Simulation summary

matlockite-type bismuth oxide iodide
functional: vdW-DF3-opt2
calculated density: 7.93 g/cm³
decomposition energy (negative if stable): -57 meV per atom
measured: density = 7.92 g/cm³ (tetragonal, 298 K)

AsH3 on a Ge–Ge dimer of Ge(100)
functional: PySCF (PBE-D3)
binding energy of the molecularly adsorbed state: 0.640 eV
H-transfer activation energy Ea: 0.349 eV
binding energy of the dissociated molecule: 2.07 eV
energy released by dissociation (−ΔE_diss): 1.43 eV

HfO4Sn [Cmmm, No. 65]
functional: a fit to the RPA's screening (on r2SCAN's bands)
range-separation parameter: 1.45 Å⁻¹

GeMg2Se4 [I-4, No. 82]
functional: r2SCAN+rVV10
volume: 26 A^3/atom

Cs7Li2Si2O8 [P-1], (1-10) surface
functional: PBE
electron work function: 1.5 eV

HgSnF6 [R-3], (01-12) surface
functional: rev-vdW-DF2
surface energy per unit area: 0.3 J/m2

ditantalum silicide [I4/mcm, No. 140]
functional: r2SCAN
calculated density: 13.49 g/cm³
decomposition energy (negative if stable): -4 meV per atom
cohesive energy: 7.47 eV atom⁻¹
density of states at the Fermi level: 0.47 per eV per atom
measured: density = 13.54 g/cm³ (X-ray)

CoNaS2 [P-3m1, No. 164]
functional: PBE
magnetic moment: 0.0 μB/atom

Ga4Zr5 (10-12) surface [P63/mcm, No. 193]
functional: r2SCAN
surface energy per unit area: 1.8 J/m2

B2Be3O6 [I-43m, No. 217]
functional: r2SCAN
calculated density: 2.43 g/cm³
decomposition energy (negative if stable): 15 meV per atom
cohesive energy: 6.49 eV atom⁻¹

AsCTa2 [P63/mmc, No. 194]
functional: r2SCAN
enthalpy of formation: -0.7 eV atom⁻¹

fourfold-coordinated vacancy adjacent to one Sr dopant in polar HfO2 at Δμ(O) = −4.5 eV
functional: our DFT code (r2SCAN, Freysoldt)
remark: Fermi level 2 eV below the conduction edge
formation energy: 2.71 eV

BaLa2Au3Ge3 [P3m1]
functional: PBE
calculated density: 8.78 g/cm³
cohesive energy: 4.23 eV atom⁻¹
density of states at the Fermi level: 0.41 per eV per atom

surface with H3C–Si(NH)–O–Si–CN dimers under +1.5% strain
functional: VASP (PBE, half hole)
N 1s binding energy shift: -0.88 eV
left-atom Si 2p core level shift: 1.08 eV

TmNi2In [Pmma]
functional: r2SCAN
remark: 4f moments left out
magnetic moment: 0.0 μB/atom

NaCl-type cesium hydride
functional: r2SCANh
enthalpy of formation: -0.3 eV atom⁻¹
measured: formation enthalpy = -49.9 kJ/mol, or -0.259 eV/atom (NaCl type, 298 K)